Computed values

compound & system & method & remark & smallest eigenvalue of the on-site force-constant matrix of La [eV/Å²] & on-site IFC of La (intermediate axis) [eV/Å²] & La self-force constant along the stiffest principal axis [eV/Å²] \\
\hline
zinc-blende GaAs & La at the Ga position (La(Ga)), charge q = 0, with off-site relaxation of La & HSE06 & from a small supercell, whose images affect the defect strongly; rough, as an atom is too loosely held to be harmonic & 2.5 & 13.2 & 13.2 \\
β-Si3N4 & La at the Si position (La(Si)), charge state -1, La relaxed off-center, resembling an interstitial–vacancy pair & r2SCAN & - & 9.2 & 14.8 & 28.1 \\